Within PBEsol, wurtzite GaN with Ca on 16.7% of the cation sites and Zr on 16.7% of the cation sites ((0001) film at +2% biaxial strain, one quasi-random Ga32Ca8Zr8N48 cell, single domain) (remark: the same calculation in r2SCAN+rVV10 missed its lab check) is found to have an effective piezoelectric coefficient d33,f of a clamped film along the film normal of 11.46 pm/V. calcium- and silicon-codoped wurtzite GaN, with 16.7% and 16.7% of cation sites occupied, respectively ((0001) film, 0% epitaxial strain, one Ga32Ca8Si8N48 SQS supercell, single-domain state) was studied in r2SCAN+rVV10 (remark: this method missed its lab check), where its effective piezoelectric coefficient d33,f of a clamped film along the film normal equals 2.56 pm/V. Within PBEsol, ZrO2:(Ge,Ce) in the polar Pca2₁ phase, on 6.25% and 6.25% of cation sites respectively (zero stress, single Zr28Ge2Ce2O64 SQS, single domain, axis 1 ∥ long axis, axis 3 ∥ P (fluorite reference)) (remark: not checked against measurements) is found to have a clamped-film piezoelectric coefficient d33,f along c of -6.20 pm/V. Within PBEsol, HfO2 (polar orthorhombic Pca2₁) doped with Mg on 6.25% of the cation sublattice and charge-balanced by vacancies on 3.12% of O sites (single-domain (111) epitaxial film at -2% in-plane biaxial strain, single Hf30Mg2O62 SQS, 1 ∥ long axis, 3 ∥ polarization defined relative to the fluorite phase) (remark: not checked against measurements) is found to have an effective piezoelectric coefficient d33,f of a clamped film along the film normal of -2.89 pm/V. wurtzite ZnO doped with 8.33% Cd on the cation sites ((0001) film, +3% epitaxial strain, one Zn44Cd4O48 SQS supercell, single-domain state) was studied in LDA (remark: the same calculation in r2SCAN+rVV10 missed its lab check), where its effective piezoelectric coefficient d33,f of a clamped film along the film normal equals 11.34 pm/V. Within LDA, ZrO2 (polar orthorhombic Pca2₁) doped with Sc on 12.5% of the cation sublattice and charge-balanced by vacancies on 3.12% of O sites (single-domain (001) epitaxial film at +2% in-plane biaxial strain, single Zr28Sc4O62 SQS, 1 ∥ long axis, 3 ∥ polarization defined relative to the fluorite phase) (remark: not checked against measurements) is found to have an effective piezoelectric coefficient d33,f of a clamped film along the film normal of -3.99 pm/V. polar orthorhombic (Pca21) ZrO2 with Sn on 6.25% of the cation sites ((111) film at 0% biaxial strain, one quasi-random Zr30Sn2O64 cell, single domain, axis 1 the long one and 3 along the polarization as counted from fluorite) was studied in PBEsol (remark: not checked against measurements), where its effective piezoelectric coefficient d33,f of a clamped film along the film normal equals -2.59 pm/V. Within r²SCAN, wurtzite ZnO doped with 25% Ca on the cation sites ((0001) film, -2% epitaxial strain, one Zn36Ca12O48 SQS supercell, single-domain state) (remark: the same calculation in r2SCAN+rVV10 missed its lab check) is found to have an effective piezoelectric coefficient d33,f of a clamped film along the film normal of 8.06 pm/V. Hf0.5Zr0.5O2 (Pca2₁) doped with Ti at 12.5% of the cation sublattice (single-domain (111) epitaxial film at -2% in-plane biaxial strain, single Hf14Zr14Ti4O64 SQS, 1 ∥ long axis, 3 ∥ polarization defined relative to the fluorite phase) was studied in PBEsol (remark: not checked against measurements), where its effective piezoelectric coefficient d33,f of a clamped film along the film normal equals -3.18 pm/V.